Compound; Space group; Case; Theory; Remark; Result
hexagonal Ti₃Ni₃Ge₂Si; P6̄2m; (101̄0) slab, film thickness 5.3 Å; r²SCAN; -; density of states within about 0.2 eV of the Fermi level 1.150 states/eV per atom
Ti₂Rh₃; -; thin (001)-oriented layer, film thickness ~8 Å; PBEsol; -; calculated band gap 0.00 eV
rhombohedral Pb₅S₃Te₂; R3̄m; (010) slab, film thickness 8.7 Å; HISS; doubtful: it includes the strain energy of another functional's geometry; surface energy 0.21 J/m²
orthorhombic Y₂Ni₃; Cmce; -; r²SCAN+rVV10; -; density of states within about 0.2 eV of the Fermi level 0.680 states/eV per atom
MnAu4Ag; P4/mmm; (101) surface, 9.4 Å film; LDA (VWN); "not the ground state; doubtful: it includes the strain energy of another functional's geometry"; surface energy 1.60 J/m²
rhombohedral PdRhSe₃; R3̄; (101̄0) slab, film thickness 7.3 Å; r²SCAN; -; calculated band gap 0.00 eV
hexagonal Ba₃AlN₃; P6₃/m; (0001) slab, film thickness 11.1 Å; r²SCAN; -; "mean distance to the nearest neighbour 2.188 Å; distance between the film's outermost nuclei 8.425 Å; shortest distance between two atoms 1.845 Å"
trigonal KFeMo₂O₈; P3̄m1; (101̄0) slab, film thickness 9.8 Å; vdW-DF2; -; magnetic moment 0.25 μB per atom
Mn2FeAl3; P4/mmm; -; HSE06; -; "density of states within about 0.2 eV of the Fermi level 0.288 states/eV per atom; spin polarisation near the Fermi level -28.22 %; largest spin moment on one atom 3.499 μB"
monoclinic SrBi₂O₄; C2/m; strontium-site lutetium, 1 of 4 replaced; SOGGA; doubtful: it includes the strain energy of another functional's geometry; substitution energy -0.67 eV
alpha-TeVO4; P21/c; (001) surface, 18.1 Å film; r²SCAN; -; magnetic moment 0.17 μB per atom
BaV2F6; P-31m; (11-20) surface, 8.3 Å film; PBEsol+DMFT; not the ground state; "largest lasting moment of a d shell in the paramagnet 2.969 μB; largest instantaneous moment of a d shell 3.004 μB"
Y2PtTe; R3m; (11-20) surface, 10.3 Å film; HSE06; -; calculated band gap 0.00 eV
tetragonal InGaB₂N₄; I4̄2m; neutral gallium-on-indium antisite defect, 72-atom host supercell; PBEsol; -; "calculated widest gap near the Fermi level 2.011 eV; calculated gap between filled and empty levels 2.011 eV"
PtCoGe; P3m1; -; PBEsol+DMFT; -; "largest lasting moment of a d shell in the paramagnet 0.404 μB; largest instantaneous moment of a d shell 1.460 μB"
rhombohedral Mg₂Zn₃STe₄; R3m; (112̄0) slab, film thickness 6.4 Å; r²SCAN; -; "mean distance to the nearest neighbour 2.539 Å; distance between the film's outermost nuclei 4.954 Å; shortest distance between two atoms 2.361 Å"
tetragonal Cu₂ZnSnS₄; I4̄2m; copper-site selenium, 1 of 10 replaced; r²SCAN; -; "lattice constant c 11.09 Å; mean distance from the doped site to its 4 nearest neighbours 2.667 Å; change in volume per atom 1.749 %"
TaNb₈; -; thin (100)-oriented layer, film thickness ~10 Å; HSE06; -; work function 3.55 eV
trigonal Cd₂Zn₂SSe₃; P3m1; selenium-site arsenic (next to 4 Zn), 1 of 12 replaced; HSE06; -; calculated gap between filled and empty levels 0.000 eV
Co₂Ni₂Cu; -; thin (101̄0)-oriented layer, ≈8-Å-thick layer with the outermost Ni substituted by Pd, indices in the ordered crystal's lattice basis; HSE06; -; calculated band gap 0.00 eV
MgPt6Bi; P4/mmm; -; r²SCAN+SOC; -; density of states within about 0.4 eV of the Fermi level 0.497 states/eV per atom
tetragonal BeCN₂; I4̄2d; (110) slab, film thickness 10.9 Å; PBEsol; -; electron affinity 2.44 eV
cubic ZrAuGa; F4̄3m; -; MS0; -; calculated smallest direct gap 0.886 eV
PtZn₃; -; thin (100)-oriented layer, approx. thickness 8 Å, Ni instead of the outermost Pt; r²SCAN; doubtful; density of states within about 0.2 eV of the Fermi level 0.314 states/eV per atom